DFT results

Mg<sub>2</sub>SnTe<sub>3</sub> (No. 71) by GGA-PBE -> energy of formation -0.61 eV/atom
ordered Sn<sub>0.25</sub>Si<sub>1.75</sub>GeC (No. 156) by SevenNet-l3i5 (machine-learned potential) -> energy of formation 0.30 eV/atom
Ni<sub>2</sub>AuSn (No. 225) by PET-OMat-S (machine-learned potential) -> energy of formation -0.12 eV/atom
InAlO3 (R3c) by RPBE (remark: doubtful: it includes the strain energy of another functional's geometry) -> energy of formation -2.04 eV/atom
BiNbC<sub>2</sub> (No. 156) by PBE+D3(BJ) -> energy of formation 0.78 eV/atom
19H-SiC (P3m1) by GGA-PBE (remark: doubtful: it includes the strain energy of another functional's geometry) -> energy of formation -0.25 eV/atom; vs experiment: SiC (phase not stated): formation enthalpy -15 kcal/mol, or -0.325 eV/atom (298 K)
Co3FeSi4 (R3) by LDA (remark: doubtful: it includes the strain energy of another functional's geometry) -> energy of formation -0.73 eV/atom
KLaWO<sub>4</sub> (No. 107) by GGA-PBE -> energy of formation -2.32 eV/atom
ZnTaO<sub>3</sub> (No. 221) by vdW-DF -> energy of formation -2.26 eV/atom
WSbI (P-6m2) by PET-OMat-S (machine-learned potential) (remark: doubtful: it includes the strain energy of another functional's geometry) -> energy of formation 0.60 eV/atom
NaNbSeS (No. 187) by MS2 (remark: doubtful: it includes the strain energy of another functional's geometry) -> energy of formation -1.21 eV/atom
ordered Cd<sub>0.25</sub>Mg<sub>0.75</sub>Se<sub>0.25</sub>Te<sub>0.75</sub> (No. 123) by LDA (remark: doubtful: it includes the strain energy of another functional's geometry) -> energy of formation -0.75 eV/atom
Ho5Co21B4 (P6/mmm) by GGA-PBE -> energy of formation -0.27 eV/atom
Sn<sub>6</sub>O (No. 163) by GGA-PBEsol (remark: doubtful: it includes the strain energy of another functional's geometry) -> energy of formation -0.25 eV/atom
Sb<sub>2</sub>GaP<sub>2</sub>As (No. 8) by PET-OMat-S (machine-learned potential) -> energy of formation 0.06 eV/atom
ordered Mg<sub>0.5</sub>Cd<sub>0.25</sub>Zn<sub>0.25</sub>O (No. 25) by MACE-MPA-0 (machine-learned potential) -> energy of formation -2.00 eV/atom